| Compound | Space group | System | Theory | Remark | Result |
|---|---|---|---|---|---|
| WCl4 | C2/m | neutral Cl interstitial, 40-atom cell | B3LYP | doubtful | calculated widest gap near the Fermi level 1.139 eV; calculated gap between filled and empty levels 1.139 eV |
| tetragonal In3PtMg12 | P4/mmm, no. 123 | neutral In self-interstitial, 32 atoms per supercell | r2SCAN-L | - | density of states within about 0.4 eV of the Fermi level 0.395 states/eV per atom |